DFT results

Calculations on the silicon monovacancy (V_Si) in 4H-silicon carbide (polytype 4H, cubic (k) Si site, charge state +2, direction-averaged, carrier scattering of phonons omitted) with PBEsol (partly with r2SCAN force constants) + T-matrix and Boltzmann transport (remark: the same calculation in r2SCAN missed its lab check on dopants that give free carriers; the defect's scattering is probably a little low; the change in the bonds probably reaches beyond the atoms calculated; rough, as its electronic state depends on the k-points; a lower structure may have been missed; this charge state may not be the stable one; sensitive to a small gap between the defect's levels) yield a threshold defect concentration (10% decrease in lattice thermal conductivity κ_lat, 300 K) of 2.3e+18 per cm³ and a threshold defect concentration (50% decrease in lattice thermal conductivity κ_lat, 300 K) of 3e+19 per cm³.